| crystal | space group | case | functional | density of states within about 0.4 eV of the Fermi level [states/eV per atom] |
|---|---|---|---|---|
| TiMoSe3Te | P3m1 | neutral antisite tellurium on the titanium sublattice (Te_Ti), 24-atom supercell | LDA | 0.333 |
| AuInSn | P63mc | Li substituting for Au, 1 in 8 | MS-B86bl | 0.393 |